compound & method & remark & result \\
\hline
CuZn(110) on an Y$_2$SiO$_5$(001) substrate & r2SCAN+rVV10 & this method failed a lab check: a work of adhesion's change between two substrates & interface separation energy 1.30 J m⁻²; interfacial work of adhesion (bounded above by 2γ of the metal) 1.30 J m⁻²; equilibrium wetting angle θ$_{eq}$ 101 deg \\
Ru(0001) on a ZnF$_2$(110) substrate & r2SCAN+rVV10 & - & interfacial separation 2.00 Å \\
Im-3m K(110) on P63/mmc WS2(0001) & r2SCAN+rVV10 & - & shortest film–substrate distance 3.10 Å; potential step due to the interface dipole -1.98 eV \\
anti-PbCl2-type Cs$_2$S(001) with a bcc Nb(100) overlayer, coincidence cell 4 & r2SCAN+rVV10 & this method failed a lab check: work of separation & work of separation per unit area 0.930 J m⁻² \\
Fm-3m Na2Se(110) on Fm-3m LaN(100) & r2SCAN+rVV10 & - & work of separation per unit area 0.407 J m⁻²; shortest film–substrate distance 2.88 Å; potential step due to the interface dipole 0.158 eV \\
Pt on InAs(001) & r2SCAN with HSE06 band edges & this method failed a lab check: a barrier's change between two contacts on one III–V crystal; this method failed a lab check: a barrier's change between two nitrides or other such compounds on Si or Ge & barrier height Φ$_{Bn}$ -0.406 eV; barrier height Φ$_{Bp}$ 0.655 eV \\
hexagonal BN(0001)/hexagonal AlN(10-10) stack & r2SCAN+rVV10 with HSE06 band edges & - & hole barrier from the film into the substrate 0.447 eV; electron barrier from the substrate into the film 0.319 eV \\
tetragonal CuAlS$_2$(101)/cubic HfO$_2$(111) stack, coincidence cell 2 & r2SCAN+rVV10 with HSE06 band edges & - & hole barrier from the film into the substrate 3.15 eV; electron barrier from the substrate into the film 0.857 eV \\
R-3m CaCN2(01-12) on P42/mnm TiO2(110) & r2SCAN+rVV10 with HSE06 band edges & - & hole barrier from the film into the substrate 1.77 eV; electron barrier from the substrate into the film 3.25 eV \\
Pn-3m Cu2O(110) on I4/mmm Ba3In2O6(001) & r2SCAN+rVV10 & - & work of separation per unit area 1.55 J m⁻²; shortest film–substrate distance 1.78 Å; potential step due to the interface dipole 1.44 eV \\
RuAl(110) on Mo-ended MoC(0001) (tungsten carbide structure) & r2SCAN+rVV10 & - & interface separation energy 4.79 J m⁻²; interfacial work of adhesion (bounded above by 2γ of the metal) 4.79 J m⁻²; equilibrium wetting angle θ$_{eq}$ 39.5 deg; interfacial separation 2.31 Å \\
Pnma Sr3GeO(010) on Fm-3m SrO(100) & r2SCAN+rVV10 with HSE06 band edges & - & hole barrier from the film into the substrate 3.47 eV; electron barrier from the substrate into the film -0.644 eV \\
GaGeTe on GaS & HSE06 with r2SCAN's spin-orbit shift & - & calculated E$_g$(bottom layer) 3.30 eV; calculated E$_g$(top layer) 1.58 eV \\
Ba0.5Pb0.5HfO3/BaSnO3 on BaSnO3(001) & a dielectric-dependent hybrid + SOC & this method failed a lab check: barrier for electrons & electron barrier from the first layer into the second layer -2.32 eV \\
tetragonal TiAlN$_2$(001) [rock salt (100)] with a β-Ta$_2$N(11-2-1) overlayer & r2SCAN+rVV10 & - & work of separation per unit area 4.02 J m⁻²; shortest film–substrate distance 2.05 Å; contact potential difference Φ(film) − Φ(substrate) 2.64 eV \\
Zn0.375Cd0.625Se/Zn0.375Cd0.625Se0.9375Te0.0625 on InP(001) & HSE06 + SOC & - & electron barrier from the first layer into the second layer 0.0141 eV; hole barrier from the first layer into the second layer -0.109 eV; calculated E$_g$(first layer) 1.62 eV; calculated E$_g$(second layer) 1.52 eV \\